DFT results

At the r2SCAN+U level, V2CrO4 in I41/a, #88 shows a depth of the other spin channel's band edge below the valence band maximum of 3.26 eV and a width of the fully spin-polarized energy window above the CBM of 0.30 eV.
According to r2SCAN+U, NaFe2Mo2O8(OH)·H2O in Cm, #8 has a calculated smallest direct band-gap energy Eg,dir of 2.24 eV.
According to r2SCAN+rVV10, Cu2Sb2S5 in C2/m, #12 has a V/N of 21.6 Å³ per atom.
According to r2SCAN meta-GGA, Ti6V7 in R-3m has a ρλ figure of merit along the worst transport axis of 23.9 ×10⁻¹⁶ Ω m².
At the r2SCAN+rVV10 level, AlGaInSb3 in Imm2, #44 shows a Bader partial charge averaged over In sites of 0.51 e, a Bader partial charge averaged over Ga sites of 0.39 e, a Bader partial charge averaged over Al sites of 1.79 e and a Bader partial charge averaged over Sb sites of -0.90 e.
According to r2SCAN meta-GGA, Ga2Au2MgBa in P-3m1, #164 has a N(EF) including spin-orbit coupling of 0.39 per eV per atom.
According to r2SCAN meta-GGA, Sc4IrPd2Ag in R-3m has a 11 component of the elastic stiffness tensor in Voigt notation of 184 GPa, a 12 component of the elastic stiffness tensor in Voigt notation of 94.3 GPa, a 13 component of the elastic stiffness tensor in Voigt notation of 87.4 GPa, a 33 component of the elastic stiffness tensor in Voigt notation of 181 GPa, a 44 component of the elastic stiffness tensor in Voigt notation of 44.7 GPa and a 14 component of the elastic stiffness tensor in Voigt notation of -4.5 GPa.
According to r2SCAN meta-GGA, OsLuB4 in Pbam, #55 has an occupation n_2p per B atom of 2.5 and a centre of gravity of the occupied B 2p states with respect to the Fermi energy of -5.47 eV.
At the r2SCAN meta-GGA level, La3Ga4Al2 in C2/m shows a volume-specific absorption cross-section σ_abs/V of a small sphere in H₂O (400–700 nm) of 14 μm²/μm³ and a volume-specific absorption cross-section σ_abs/V of a small sphere in H₂O (700–1350 nm) of 5.1 μm²/μm³.
According to r2SCAN meta-GGA, RhWTa6 in I4/mmm, #139 has a calculated E_gap with SO coupling of 0.00 eV.
According to r2SCAN meta-GGA, SnPt4Mg5 in P4/mmm, #123 has an ε2 at 0.5 eV excluding the intraband (Drude) term of 43, an ε2 at 0.75 eV excluding the intraband (Drude) term of 55, an ε2 at 1 eV excluding the intraband (Drude) term of 42, an ε2 at 1.25 eV excluding the intraband (Drude) term of 36, an ε2 at 1.5 eV excluding the intraband (Drude) term of 32 and an ε2 at 2 eV excluding the intraband (Drude) term of 18.
At the r2SCAN meta-GGA level, SnPt4Y2Ge3 in P-4m2, #115 shows a calculated E_gap with SO coupling of 0.00 eV.
At the r2SCAN+rVV10 level, La3Bi2Se in Immm shows a ΔHf of -1.61 eV/atom.
According to r2SCAN + SOC, C18H19N in C2, #5 has an Eg (r2SCAN+SOC) of 3.45 eV.
According to r2SCAN meta-GGA, Sr2Zn5Ga in Cmcm has an electric field gradient Vzz at Ga of 4.53 ×10²¹ V/m², an EFG asymmetry (Ga) of 0.21, a modulus of the gallium nuclear quadrupole coupling e²Qq/h of 18.7 MHz and a frequency of the uppermost Ga NQR line of 9.44 MHz.
At the r2SCAN meta-GGA level, ZrPd2Te4 in Cmcm, #63 shows a N(EF) including spin-orbit coupling of 0.29 per eV per atom.
At the r2SCAN meta-GGA level, Zn2Pt4TiMg in P4/mmm, #123 shows a colour parameter L* of 76, a CIELAB red-green coordinate a* of 2, a b* coordinate in CIELAB colour space of -4 and a CIELAB chroma C* of 4.
According to r2SCAN meta-GGA, Ca4Ni2Zn3 in C2/m has a ρλ figure of merit along the worst transport axis of 27.0 ×10⁻¹⁶ Ω m².
At the r2SCAN meta-GGA level, potassium tetraperoxoniobate(V) in I-42m, #121 shows an occupation n_3p per K atom of 6.0, a mean energy of the filled potassium 3p states measured from the valence band edge of -12.15 eV, an occupation n_4d per Nb atom of 2.4, a mean energy of the filled niobium 4d states measured from the valence band edge of -3.77 eV, an occupation n_2p per O atom of 4.4 and a mean energy of the filled oxygen 2p states measured from the valence band edge of -3.33 eV.
At the r2SCAN meta-GGA level, PtFeY2C in P4/mmm, #123 shows an occupation n_2p per C atom of 3.5 and a centre of gravity of the occupied C 2p states with respect to the Fermi energy of -2.93 eV.
According to r2SCAN meta-GGA, Ni3MgLa2P4 in P-4m2, #115 has a colour parameter L* of 71, a CIELAB red-green coordinate a* of 1, a b* coordinate in CIELAB colour space of -2 and a CIELAB chroma C* of 2.
According to r2SCAN meta-GGA, VTi4N in Cmc21, #36 has a ρλ figure of merit along the worst transport axis of 29.8 ×10⁻¹⁶ Ω m² and a degree of spin polarization of the current of 11 %.
According to r2SCAN+rVV10, Y6NiSb2 in P-62m has a modulus of the antimony nuclear quadrupole coupling e²Qq/h of 53.4 MHz and a frequency of the uppermost Sb NQR line of 16.0 MHz.
At the r2SCAN+U+rVV10 level, CoMoTeO6 in P21212 shows an average Bader volume per Co atom of 9.5 Å3, an average Bader volume per Mo atom of 10.0 Å3, an average Bader volume per Te atom of 15.2 Å3 and an average Bader volume per O atom of 13.5 Å3.
At the r2SCAN meta-GGA level, Co2VTa in P4/mmm, #123 shows a bare plasma frequency ωpl of 3.55 eV, an rms band velocity at the Fermi level of 3.79 ×10⁵ m/s, a ρλ of 16.3 ×10⁻¹⁶ Ω m², a smallest principal plasma frequency of 3.47 eV, a plasma frequency along the direction where it is highest of 3.59 eV and a best-axis ρλ of 16.2 ×10⁻¹⁶ Ω m².
According to r2SCAN meta-GGA, RhNi2La4 in Fdd2, #43 has a density of states at the Fermi level of 0.94 per eV per atom.
At the r2SCAN meta-GGA level, TiPdBi in I4/mmm shows a density of states at the Fermi level of 0.61 per eV per atom.
At the r2SCAN meta-GGA level, GaCaSr3 in P42/mnm, #136 shows a density of states at the Fermi level of 0.81 per eV per atom.
According to r2SCAN+rVV10, C9H12BrN3O4S in P-1, #2 has an energy separation ΔE to the next valence band of 0.05 eV.
According to r2SCAN meta-GGA, C13H8N2OTe in C2, #5 has an Eg (r2SCAN, no SOC) of 1.47 eV.
At the r2SCAN meta-GGA level, CuAg2YF8 in P-1, #2 shows a 11 component of the elastic stiffness tensor in Voigt notation of 106 GPa, a 12 component of the elastic stiffness tensor in Voigt notation of 56.6 GPa, a 13 component of the elastic stiffness tensor in Voigt notation of 66.0 GPa, a 22 component of the elastic stiffness tensor in Voigt notation of 110 GPa, a 23 component of the elastic stiffness tensor in Voigt notation of 62.7 GPa and a 33 component of the elastic stiffness tensor in Voigt notation of 104 GPa.
At the r2SCAN+rVV10 level, C12H16NiO2S8 in P-1, #2 shows a hole effective mass at 3° from [101] of 0.78 m₀, a hole effective mass at 17° from [10−1] of 15 m₀ and a hole effective mass at 13° from the normal to the ac plane of 30 m₀.